Calculated properties

crystal  symmetry  theory  result
PdHf7O16  C2/c  r2SCAN  shear modulus G 80 GPa; Young's modulus of elasticity 210 GPa
orthorhombic Li₃Mg₃SbAs₂  Imm2  r2SCAN+rVV10  net spin moment 0.00 μB/atom